1. monoclinic ZrO2 in P21/c, Ni on Zr's site, charge -1, spin 1/2, about C1 symmetry, nucleus: O with 3 Zr at 2.10 to 2.21 Å and 1 Ni at 2.17 Å, 2.17 Å from the atom with the most spin: DD-PBE0 on HSE06 geometries isotropic hyperfine parameter a for ¹⁷O -45.8 MHz, ¹⁷O anisotropic HFCC A_aniso (A∥ = A_iso + 2A_aniso) -10.6 MHz, e²qQ/h for ¹⁷O -1.70 MHz, spin density integrated over the atom's Voronoi cell 0.061 electrons
2. HfO2 in Pca21, Mg–Ta defect pair (Mg_Hf–Ta_Hf), charge -2, spin 1/2, about C1 symmetry, nucleus: O with 2 Hf at 2.04 to 2.11 Å and 1 Ta at 2.13 Å, 2.13 Å from the atom with the most spin: DFT-HSE06 (remark: the electron may be partly the host's own) isotropic hyperfine parameter a for ¹⁷O -2.07 MHz, ¹⁷O anisotropic HFCC A_aniso (A∥ = A_iso + 2A_aniso) -3.60 MHz, e²qQ/h for ¹⁷O 2.37 MHz, quadrupole asymmetry parameter 0.42, spin density integrated over the atom's Voronoi cell 0.041 electrons, PAW-sphere p spin population of the atom 0.008 electrons